Simulation summary

| Compound | Case | Functional | R(As-Si) in the transition-state geometry, new bond [Å] | R(H-Ge) in the transition-state geometry, new bond [Å] | d(As–H) at the TS (bond cleaved) [Å] | Lower bound on the TS imaginary frequency [1/cm] |
|---|---|---|---|---|---|---|
| clean Si(001)-(2×1) surface | reaction AsH3(g) → AsH2* + H* (dissociative adsorption; AsH2 goes to the Si atom and H to the Ge atom) at neighbouring atoms of two dimers in one row (bare Si and bare Ge), surface cell area 2.36 nm² | r²SCAN+rVV10 | 2.37 | 1.90 | 1.78 | 774 |